monoclinic Ta2VMn [P2/m, #10], -2% biaxial strain in the (001) plane / vdW-DF-cx (remark: doubtful) / energy relative to the unstrained cell: 10.94 meV/atom
orthorhombic GeSiO4 [Cmmm, #65], +1.2% uniaxial strain along [100] / rigid-ion Morse (force field) / energy relative to the unstrained cell: 1.324 meV/atom / uniaxial stress, positive in tension: 3.929 GPa
GeC, atomically thin sheet, +1.6% uniaxial strain along a shortest lattice vector, other dimensions held / PET-MAD-S 1.6 (machine-learned potential) / energy relative to the unstrained cell: 5.889 meV/atom / uniaxial stress, positive in tension: 2.551 N/m
TiSnS4 [I-4], +3% uniaxial strain along [001] / PET-OMAD-S (machine-learned potential) / energy relative to the unstrained cell: 1.143 meV/atom / uniaxial stress, positive in tension: 0.524 GPa